r2SCAN meta-GGA predicts that La6CoSn2 (space group Fm-3m) has a La 5d orbital occupancy per atom of 2.2, a DOS-weighted average of E − EF over occupied La 5d states of -1.65 eV, a La 4f orbital occupancy per atom of 0.2, a DOS-weighted average of E − EF over occupied La 4f states of -1.44 eV, a Co 3d orbital occupancy per atom of 7.8 and a DOS-weighted average of E − EF over occupied Co 3d states of -2.56 eV. r2SCAN meta-GGA predicts that Ag₂Mg (space group I4/mmm) has a reflectivity at 450 nm of 55 %, a reflectivity at 550 nm of 91 %, a reflectivity at 633 nm of 91 % and a reflectivity at 650 nm of 91 %. r2SCAN meta-GGA gives ZrTi3Zn (space group Cmcm) a plasma frequency ωp of 2.35 eV, a Fermi-surface rms average of vF of 2.13 ×10⁵ m/s, an interconnect figure of merit ρλ of 20.5 ×10⁻¹⁶ Ω m², an ωp,min of 2.01 eV, a highest plasma frequency ωp in any direction of 2.70 eV and a ρλ product along the best axis of 15.5 ×10⁻¹⁶ Ω m². r2SCAN+rVV10 predicts that C20H14F4I2N2O4 (space group P-1) has a Vzz(N) of -8.78 ×10²¹ V/m², a η of the EFG at N of 0.35, a N NQCC (absolute value) of 4.34 MHz, a highest N NQR frequency of 3.64 MHz, a Vzz(I) of 133 ×10²¹ V/m² and a η of the EFG at I of 0.07. r2SCAN meta-GGA gives Ni₇Co₃ (space group C2/m) a density of states at the Fermi energy of 0.89 per eV per atom. r2SCAN meta-GGA predicts that Ag₂TeO₄ (space group C2/m) has an average Bader volume per Ag atom of 17.4 Å³, an average Bader volume per Te atom of 9.3 Å³ and an average Bader volume per O atom of 12.6 Å³. r2SCAN meta-GGA predicts that PdCo₃Zr₈ (space group C222) has a density of states at the Fermi energy of 1.00 per eV per atom. r2SCAN meta-GGA gives CuLa₈Ge₅ (space group I4̄) an E_f of -0.79 eV/atom. r2SCAN+rVV10 predicts that Bi3Te2Se2 (space group C2/m) has a Bi–Se nearest-neighbor distance of 2.93 Å and a Bi–Te nearest-neighbor distance of 3.03 Å. r2SCAN meta-GGA gives geversite (PtSb₂) an average Bader volume per Pt atom of 22.8 Å³ and an average Bader volume per Sb atom of 23.0 Å³. HSE06 hybrid DFT predicts that InTe₃ (space group Cmcm) has a calculated Eg^SOC of 0.00 eV. r2SCAN meta-GGA gives Sn₂Pd₈Te (space group I4/mmm) a ratio of absorption cross-section to particle volume for a small sphere suspended in water at wavelengths of 400 to 700 nm of 21 μm²/μm³ and a ratio of absorption cross-section to particle volume for a small sphere suspended in water at wavelengths of 700 to 1350 nm of 4.8 μm²/μm³. r2SCAN meta-GGA predicts that Mg3CrN4 (space group Pmn21) has a C44 of 67.1 GPa, a C55 of 71.6 GPa and a C66 of 54.6 GPa. r2SCAN meta-GGA gives Zn₅Ir₂ (space group C2/c) a compression modulus of 126 GPa. r2SCAN meta-GGA gives Ti2NiGa (space group P4/mmm) a Ga 4p orbital occupancy per atom of 2.5 and a DOS-weighted average of E − EF over occupied Ga 4p states of -3.31 eV. r2SCAN meta-GGA predicts that Ga₂Zn₉Ba₃ (space group Immm) has a CIELAB lightness of 80, a CIELAB red-green coordinate a* of 0.00, a b* coordinate in CIELAB colour space of 5 and a C* (CIELAB color) of 5.